Calculated properties

Zr5Ni2Pt (space group I4/mcm, No. 140)
functional: r²SCAN
⟨V_Bader⟩(Zr): 16.3 Å3
⟨V_Bader⟩(Ni): 19.4 Å3
⟨V_Bader⟩(Pt): 29.8 Å3

Zr3Au2Ga4 (space group C2/m, No. 12)
functional: r²SCAN
⟨V_Bader⟩(Zr): 15.3 Å3
⟨V_Bader⟩(Au): 23.6 Å3
⟨V_Bader⟩(Ga): 17.4 Å3

VCl2F2 (space group P2/c, No. 13)
functional: r²SCAN+U+rVV10
⟨V_Bader⟩(V): 7.5 Å3
⟨V_Bader⟩(Cl): 29.6 Å3
⟨V_Bader⟩(F): 13.8 Å3

PbHo2S4 (space group Pnma)
functional: r²SCAN
⟨V_Bader⟩(Pb): 24.2 Å3
⟨V_Bader⟩(Ho): 15.3 Å3
⟨V_Bader⟩(S): 29.0 Å3

HfRuSn (space group Pnma)
functional: r²SCAN
⟨V_Bader⟩(Hf): 15.0 Å3
⟨V_Bader⟩(Ru): 21.0 Å3
⟨V_Bader⟩(Sn): 21.4 Å3

LaRuIrB2 (space group I-4m2)
functional: r²SCAN
⟨V_Bader⟩(La): 21.3 Å3
⟨V_Bader⟩(Ru): 16.6 Å3
⟨V_Bader⟩(Ir): 19.1 Å3
⟨V_Bader⟩(B): 11.0 Å3

Cu4ScTe4 (space group I-42m, No. 121)
functional: r²SCAN
⟨V_Bader⟩(Cu): 17.0 Å3
⟨V_Bader⟩(Sc): 11.5 Å3
⟨V_Bader⟩(Te): 35.0 Å3

HfRh3 (space group Pm-3m)
functional: r²SCAN
⟨V_Bader⟩(Hf): 11.7 Å3
⟨V_Bader⟩(Rh): 16.1 Å3

Co4Ni2Rh3 (space group C2/m, No. 12)
functional: r²SCAN
⟨V_Bader⟩(Co): 10.6 Å3
⟨V_Bader⟩(Ni): 10.8 Å3
⟨V_Bader⟩(Rh): 14.5 Å3

Sr2ZrVO6 (space group P-1, No. 2)
functional: r²SCAN+U
⟨V_Bader⟩(Sr): 15.9 Å3
⟨V_Bader⟩(Zr): 9.7 Å3
⟨V_Bader⟩(V): 6.7 Å3
⟨V_Bader⟩(O): 13.1 Å3

Ca8PtAu2 (space group C2/m, No. 12)
functional: r²SCAN
⟨V_Bader⟩(Ca): 21.9 Å3
⟨V_Bader⟩(Pt): 67.8 Å3
⟨V_Bader⟩(Au): 67.1 Å3

Fe7Ti3O15 (space group Cc, No. 9)
functional: r²SCAN+U
⟨V_Bader⟩(Fe): 8.4 Å3
⟨V_Bader⟩(Ti): 7.0 Å3
⟨V_Bader⟩(O): 12.0 Å3

LiMoO2(AsO4) (space group P2_1, No. 4)
functional: r²SCAN
⟨V_Bader⟩(Li): 3.3 Å3
⟨V_Bader⟩(Mo): 9.0 Å3
⟨V_Bader⟩(As): 7.5 Å3
⟨V_Bader⟩(O): 15.6 Å3

K2Mn(OH)6 (space group R-3, No. 148)
functional: r²SCAN+U
⟨V_Bader⟩(K): 17.9 Å3
⟨V_Bader⟩(Mn): 6.7 Å3
⟨V_Bader⟩(O): 15.0 Å3
⟨V_Bader⟩(H): 2.0 Å3

Bi2Te2BrCl (space group P3m1, No. 156)
functional: r²SCAN+rVV10
⟨V_Bader⟩(Bi): 25.7 Å3
⟨V_Bader⟩(Te): 41.6 Å3
⟨V_Bader⟩(Br): 37.5 Å3
⟨V_Bader⟩(Cl): 32.0 Å3

YNiIn6 (space group P4/mmm, No. 123)
functional: r²SCAN
⟨V_Bader⟩(Y): 20.4 Å3
⟨V_Bader⟩(Ni): 15.9 Å3
⟨V_Bader⟩(In): 25.5 Å3